formula, symmetry, system, functional, remark, result
Na₂MnGeO₄, "Pc, #7", "Sb_{Mn} defect, site fraction 1/4", PBEsol+DMFT, -, highest long-lived on-site d-electron moment in the paramagnetic (PM) phase 4.831 Bohr magnetons; max. instantaneous d moment 4.849 Bohr magnetons
ZrMnPt₂, "I4/mmm, #139", -, PBEsol+DMFT, -, highest long-lived on-site d-electron moment in the paramagnetic (PM) phase 3.631 Bohr magnetons; max. instantaneous d moment 3.763 Bohr magnetons
CoNi, "P6̄m2, #187", -, PBEsol+DMFT, -, highest long-lived on-site d-electron moment in the paramagnetic (PM) phase 0.917 Bohr magnetons; max. instantaneous d moment 1.647 Bohr magnetons; ratio of the quasiparticle effective mass to the band mass 2.314
ScAgV₂O₇, "C2, #5", "Vac_{O}× defect (site 1 of 4), 33-atom host supercell", PBEsol+DMFT, -, highest long-lived on-site d-electron moment in the paramagnetic (PM) phase 0.000 Bohr magnetons; max. instantaneous d moment 1.529 Bohr magnetons
Cu₂FeAlO₄, "P3̄m1, #164", -, PBEsol+DMFT, -, highest long-lived on-site d-electron moment in the paramagnetic (PM) phase 4.713 Bohr magnetons; max. instantaneous d moment 4.740 Bohr magnetons
Pt₂NiCu₃, -, "(001) film, thickness: approx. 11 Å, indexing: ordered cell, substitution: Ru for outermost Cu", PBEsol+DMFT, -, highest long-lived on-site d-electron moment in the paramagnetic (PM) phase 0.837 Bohr magnetons; max. instantaneous d moment 1.773 Bohr magnetons; ratio of the quasiparticle effective mass to the band mass 1.577
PtNi3GeSi3, R3, "Al substituting for Ge, 1 in 4", PBEsol+DMFT, -, highest long-lived on-site d-electron moment in the paramagnetic (PM) phase 0.038 Bohr magnetons; max. instantaneous d moment 0.963 Bohr magnetons
Fe3Al, Fm-3m, "Ag substituting for Al, 25% Ag", PBEsol+DMFT, -, highest long-lived on-site d-electron moment in the paramagnetic (PM) phase 2.267 Bohr magnetons; max. instantaneous d moment 2.579 Bohr magnetons
epsilon-Co₃N, -, "H_{N} defect, site fraction 1/6", PBEsol+DMFT, -, highest long-lived on-site d-electron moment in the paramagnetic (PM) phase 0.707 Bohr magnetons; max. instantaneous d moment 1.589 Bohr magnetons
Hf₄Fe, "I4/m, #87", "(100) slab, 11.5 Å thick film", PBEsol+DMFT, -, highest long-lived on-site d-electron moment in the paramagnetic (PM) phase 0.383 Bohr magnetons; max. instantaneous d moment 1.733 Bohr magnetons; ratio of the quasiparticle effective mass to the band mass 1.122
majindeite (Mg₂Mo₃O₈), -, "Mn_{Mg} defect (4-fold site), site fraction 1/4", PBEsol+DMFT, -, highest long-lived on-site d-electron moment in the paramagnetic (PM) phase 4.767 Bohr magnetons; max. instantaneous d moment 4.792 Bohr magnetons
DyRu2Si2, Fmmm, -, PBEsol+DMFT, -, highest long-lived on-site d-electron moment in the paramagnetic (PM) phase 0.054 Bohr magnetons; max. instantaneous d moment 1.423 Bohr magnetons; ratio of the quasiparticle effective mass to the band mass 1.075
HfZrTiVTe₈, "Cm, #8", -, PBEsol+DMFT, -, highest long-lived on-site d-electron moment in the paramagnetic (PM) phase 1.852 Bohr magnetons; max. instantaneous d moment 2.444 Bohr magnetons; ratio of the quasiparticle effective mass to the band mass 2.666
Ge2MnSe4, R-3m, "Al substituting for Mn, 1 in 4", PBEsol+DMFT, -, highest long-lived on-site d-electron moment in the paramagnetic (PM) phase 3.800 Bohr magnetons; max. instantaneous d moment 3.940 Bohr magnetons
GdCoC, "P4₂/mmc, #131", -, PBEsol+DMFT, -, highest long-lived on-site d-electron moment in the paramagnetic (PM) phase 0.620 Bohr magnetons; max. instantaneous d moment 1.528 Bohr magnetons
Hf₄FeZn₃, "P4/mmm, #123", "V_{Fe}× defect, 32-atom host supercell", PBEsol+DMFT, -, highest long-lived on-site d-electron moment in the paramagnetic (PM) phase 0.500 Bohr magnetons; max. instantaneous d moment 1.772 Bohr magnetons
Ca₃Co₄Ga₂, "C2/m, #12", "(110) slab, 7.6 Å thick film", PBEsol+DMFT, -, highest long-lived on-site d-electron moment in the paramagnetic (PM) phase 1.254 Bohr magnetons; max. instantaneous d moment 1.651 Bohr magnetons; ratio of the quasiparticle effective mass to the band mass 2.925
VTiSi₄, "F222, #22", "(110) slab, 4.0 Å thick film", PBEsol+DMFT, -, highest long-lived on-site d-electron moment in the paramagnetic (PM) phase 0.375 Bohr magnetons; max. instantaneous d moment 1.941 Bohr magnetons; ratio of the quasiparticle effective mass to the band mass 1.262
AgCu₂MnSe₄, "I4̄2m, #121", "Pt_{Mn} defect, site fraction 1/4", PBEsol+DMFT, -, highest long-lived on-site d-electron moment in the paramagnetic (PM) phase 3.867 Bohr magnetons; max. instantaneous d moment 4.013 Bohr magnetons
γ′-TaCo₃, -, -, PBEsol+DMFT, -, highest long-lived on-site d-electron moment in the paramagnetic (PM) phase 0.208 Bohr magnetons; max. instantaneous d moment 1.435 Bohr magnetons
TaCoTe5, Cmcm, "sheet, 1 layer", PBEsol+DMFT, -, highest long-lived on-site d-electron moment in the paramagnetic (PM) phase 0.143 Bohr magnetons; max. instantaneous d moment 1.324 Bohr magnetons; ratio of the quasiparticle effective mass to the band mass 1.112
LaCuO₃, "Imma, #74", "V_{O}× defect (5-fold site), 40-atom host supercell", PBEsol+DMFT, -, highest long-lived on-site d-electron moment in the paramagnetic (PM) phase 0.165 Bohr magnetons; max. instantaneous d moment 0.945 Bohr magnetons
PdCoO₂ delafossite, -, -, PBEsol+DMFT, -, highest long-lived on-site d-electron moment in the paramagnetic (PM) phase 0.095 Bohr magnetons; max. instantaneous d moment 1.031 Bohr magnetons
Cr₂MoVN₄, "P6̄m2, #187", "(112̄0) slab, 4.1 Å thick film", PBEsol+DMFT, doubtful: the result may owe much to the strain of another method's geometry, highest long-lived on-site d-electron moment in the paramagnetic (PM) phase 2.122 Bohr magnetons; max. instantaneous d moment 2.754 Bohr magnetons
PbMnBr₄, "P2/m, #10", "sheet, 2-layer-thick film", PBEsol+DMFT, -, highest long-lived on-site d-electron moment in the paramagnetic (PM) phase 4.883 Bohr magnetons; max. instantaneous d moment 4.895 Bohr magnetons
Ti₂V₂AlN₃, "P6₃/mmc, #194", -, PBEsol+DMFT, -, highest long-lived on-site d-electron moment in the paramagnetic (PM) phase 0.417 Bohr magnetons; max. instantaneous d moment 1.892 Bohr magnetons
V2AuS4, Imm2, "(110) surface, 6.1 Å film", PBEsol+DMFT, -, highest long-lived on-site d-electron moment in the paramagnetic (PM) phase 0.356 Bohr magnetons; max. instantaneous d moment 1.788 Bohr magnetons; ratio of the quasiparticle effective mass to the band mass 1.288
InCo3N, Pm-3m, -, PBEsol+DMFT, -, highest long-lived on-site d-electron moment in the paramagnetic (PM) phase 0.564 Bohr magnetons; max. instantaneous d moment 1.498 Bohr magnetons; ratio of the quasiparticle effective mass to the band mass 2.182
TiCrN₂, "P3̄m1, #164", "Mn_{Cr} defect (site 1 of 2), site fraction 1/12", PBEsol+DMFT, not the ground state, highest long-lived on-site d-electron moment in the paramagnetic (PM) phase 4.359 Bohr magnetons; max. instantaneous d moment 4.440 Bohr magnetons
Heusler NbCo2Al, Fm-3m, -, PBEsol+DMFT, -, highest long-lived on-site d-electron moment in the paramagnetic (PM) phase 0.571 Bohr magnetons; max. instantaneous d moment 1.708 Bohr magnetons
FeCoSb₄, "P2/m, #10", "Co_{Fe}× defect, 24-atom host supercell", PBEsol+DMFT, -, highest long-lived on-site d-electron moment in the paramagnetic (PM) phase 0.616 Bohr magnetons; max. instantaneous d moment 1.715 Bohr magnetons
Pd₂In, "Pnma, #62", "(001) slab, 4.1 Å thick film", PBEsol+DMFT, -, highest long-lived on-site d-electron moment in the paramagnetic (PM) phase 0.000 Bohr magnetons; max. instantaneous d moment 0.638 Bohr magnetons; ratio of the quasiparticle effective mass to the band mass 1.026